- gaseous SeMe(iPr), name: isopropyl(methyl)selenium: ωB97M-V//ωB97X-D3(BJ) (remark: not checked against measurements; spin-contaminated; the ion is at best metastable) vertical detachment energy (VDE) of the anion as a loosely bound fragment complex 1.88 eV